{"compound": "LaTe2", "space_group": "Pma2", "method": "r²SCAN", "density [g/cm³]": 6.69, "energy above competing phases [meV/atom]": -6, "cohesive energy [eV/atom]": 4.45, "states at Fermi level [per eV per atom]": 0.05, "expt.": "LaTe2 (Fe2As structure, P4/nmm): density = 6.82 g/cm³"}
{"compound": "tetragonal CuCd₂BS₄", "space_group": "No. 82", "method": "r²SCAN", "density [g/cm³]": 4.67, "energy above competing phases [meV/atom]": 40, "cohesive energy [eV/atom]": 3.59}
{"compound": "tetragonal ZrNbCu", "space_group": "No. 129", "method": "r²SCAN", "density [g/cm³]": 7.83, "energy above competing phases [meV/atom]": 33, "cohesive energy [eV/atom]": 5.40, "states at Fermi level [per eV per atom]": 0.84}
{"compound": "hexagonal Hf₆NiAl₂", "space_group": "No. 189", "method": "r²SCAN", "density [g/cm³]": 11.26, "energy above competing phases [meV/atom]": -26, "cohesive energy [eV/atom]": 5.97, "states at Fermi level [per eV per atom]": 0.80}
{"compound": "LiSc2Ir", "space_group": "Fm-3m", "method": "r²SCAN", "density [g/cm³]": 6.93, "energy above competing phases [meV/atom]": -29, "cohesive energy [eV/atom]": 4.87, "states at Fermi level [per eV per atom]": 0.59}
{"compound": "orthorhombic SrSi₆", "space_group": "No. 63", "method": "r²SCAN", "density [g/cm³]": 3.15, "energy above competing phases [meV/atom]": 105, "cohesive energy [eV/atom]": 4.33, "states at Fermi level [per eV per atom]": 0.26}
{"compound": "monoclinic Rb₂WO₄", "space_group": "No. 12", "method": "r²SCAN", "density [g/cm³]": 4.86, "energy above competing phases [meV/atom]": -122, "cohesive energy [eV/atom]": 5.34}
{"compound": "monoclinic ordered ZrSe₁.₅S₁.₅", "space_group": "No. 6", "method": "rev-vdW-DF2", "density [g/cm³]": 4.70, "energy above competing phases [meV/atom]": 54}
{"compound": "Nb2Mn3Al", "space_group": "P63/mmc", "method": "r²SCAN", "density [g/cm³]": 7.07, "energy above competing phases [meV/atom]": -16, "cohesive energy [eV/atom]": 4.55, "states at Fermi level [per eV per atom]": 0.57}
{"compound": "tetragonal CaSc₄Rh₅", "space_group": "No. 123", "method": "r²SCAN", "density [g/cm³]": 7.12, "energy above competing phases [meV/atom]": -3, "cohesive energy [eV/atom]": 5.47, "states at Fermi level [per eV per atom]": 0.28}
{"compound": "orthorhombic BaPtZn₃", "space_group": "No. 74", "method": "r²SCAN", "density [g/cm³]": 7.80, "energy above competing phases [meV/atom]": 0, "cohesive energy [eV/atom]": 2.94, "states at Fermi level [per eV per atom]": 0.59}
{"compound": "monoclinic Ni₂AlP", "space_group": "No. 14", "method": "GGA-PBEsol", "density [g/cm³]": 6.02, "energy above competing phases [meV/atom]": 0, "states at Fermi level [per eV per atom]": 0.30}
{"compound": "Er2O2(CN2)", "space_group": "P-3m1", "method": "optB86b-vdW", "density [g/cm³]": 7.16, "energy above competing phases [meV/atom]": -61}
{"compound": "rhombohedral YSc₂Zn₉", "space_group": "No. 166", "method": "r²SCAN", "density [g/cm³]": 6.42, "energy above competing phases [meV/atom]": -1, "cohesive energy [eV/atom]": 2.50, "states at Fermi level [per eV per atom]": 0.56}
{"compound": "orthorhombic K₂LiGaAs₂", "space_group": "No. 64", "method": "r²SCAN", "density [g/cm³]": 3.41, "energy above competing phases [meV/atom]": -71, "cohesive energy [eV/atom]": 2.70}
{"compound": "monoclinic Sc₂Rh₃Ge₅", "space_group": "No. 15", "method": "r²SCAN", "density [g/cm³]": 7.50, "energy above competing phases [meV/atom]": 89, "cohesive energy [eV/atom]": 5.06, "states at Fermi level [per eV per atom]": 0.46}
{"compound": "monoclinic Ta₂Mo₂C₃", "space_group": "No. 12", "method": "r²SCAN", "density [g/cm³]": 11.75, "energy above competing phases [meV/atom]": 44, "cohesive energy [eV/atom]": 7.53, "states at Fermi level [per eV per atom]": 0.39}
{"compound": "chalcopyrite ZnSnSb₂", "method": "r2SCAN+rVV10", "density [g/cm³]": 5.72, "energy above competing phases [meV/atom]": -41, "cohesive energy [eV/atom]": 2.77, "expt.": "density = 5.752 g/cm³ (chalcopyrite, X-ray)"}
{"compound": "Ca3N", "space_group": "P-3m1", "method": "r2SCAN+rVV10", "density [g/cm³]": 2.02, "energy above competing phases [meV/atom]": 35, "cohesive energy [eV/atom]": 3.52, "states at Fermi level [per eV per atom]": 0.41}
{"compound": "YScO3", "space_group": "Pnma", "method": "r²SCAN", "density [g/cm³]": 4.93, "energy above competing phases [meV/atom]": 15, "cohesive energy [eV/atom]": 7.19, "expt.": "density = 4.931 g/cm³ (perovskite, from unit-cell volume)"}
{"compound": "tetragonal Sc₂TeO₆", "space_group": "No. 136", "method": "r²SCAN", "density [g/cm³]": 4.90, "energy above competing phases [meV/atom]": 11, "cohesive energy [eV/atom]": 5.73}
{"compound": "tetragonal Ti₂Sn₃O₁₀", "space_group": "No. 113", "method": "r²SCAN", "density [g/cm³]": 5.93, "energy above competing phases [meV/atom]": 23, "cohesive energy [eV/atom]": 5.60}
{"compound": "orthorhombic Ti₂ZnN", "space_group": "No. 63", "method": "r2SCAN+rVV10", "density [g/cm³]": 5.83, "energy above competing phases [meV/atom]": -6, "cohesive energy [eV/atom]": 5.29, "states at Fermi level [per eV per atom]": 0.52}
{"compound": "monoclinic Ca₂TmSbO₆", "space_group": "No. 14", "method": "HSE", "density [g/cm³]": 6.05, "energy above competing phases [meV/atom]": -41}
{"compound": "monoclinic Nd₅Pd₂O₁₂", "space_group": "No. 12", "method": "r²SCAN", "density [g/cm³]": 6.75, "energy above competing phases [meV/atom]": 5}
{"compound": "cubic Mg₂RuSn", "space_group": "No. 216", "method": "r²SCAN", "density [g/cm³]": 6.41, "energy above competing phases [meV/atom]": 160, "cohesive energy [eV/atom]": 3.29, "states at Fermi level [per eV per atom]": 0.60}
{"compound": "tetragonal V₈Tc", "space_group": "No. 139", "method": "r²SCAN", "density [g/cm³]": 7.01, "energy above competing phases [meV/atom]": 3, "cohesive energy [eV/atom]": 4.96, "states at Fermi level [per eV per atom]": 1.26}
{"compound": "Ti2AgC", "space_group": "P63/mmc", "method": "r²SCAN", "density [g/cm³]": 6.34, "energy above competing phases [meV/atom]": 55, "cohesive energy [eV/atom]": 5.49, "states at Fermi level [per eV per atom]": 0.62}
{"compound": "CaTeO4", "space_group": "Pbcn", "method": "r²SCAN", "density [g/cm³]": 4.65, "energy above competing phases [meV/atom]": -50, "cohesive energy [eV/atom]": 4.59}
{"compound": "tetragonal LiTiO₂", "space_group": "No. 141", "method": "r2SCAN+rVV10", "density [g/cm³]": 4.22, "energy above competing phases [meV/atom]": -21, "cohesive energy [eV/atom]": 5.98, "states at Fermi level [per eV per atom]": 0.25, "expt.": "LiTiO2 (Fm-3m): density = 3.8 g/cm³ (powder, cubic, disordered Li and Ti)"}
{"compound": "tetragonal DyTh₃Pd₁₂", "space_group": "No. 123", "method": "r²SCAN", "density [g/cm³]": 12.28, "energy above competing phases [meV/atom]": 3, "states at Fermi level [per eV per atom]": 0.08}
{"compound": "tetragonal Ba₅Bi₂O₂", "space_group": "No. 123", "method": "r2SCAN+rVV10", "density [g/cm³]": 6.19, "energy above competing phases [meV/atom]": 42, "cohesive energy [eV/atom]": 4.37}